crystal & symmetry & theory & result \\
\hline
SrMn(PO4)2 & P-3 & r2SCAN+U & K/μ 1.31; P-wave velocity V$_{P}$ 5.81 km s⁻¹; S-wave velocity V$_{S}$ 3.57 km s⁻¹; average acoustic velocity 3.94 km s⁻¹; Debye temperature θ$_{D}$ 515 K; κ$_{L}$,min 1.4 W/m·K \\
InAl$_{2}$P$_{3}$ & #9 & r2SCAN & G 45.2 GPa; E 115 GPa; Poisson ratio (ν) 0.27; ρ 3.28 g/cm^3; bulk modulus −V(∂P/∂V) 82.7 GPa; A$_{U}$ 0.55 \\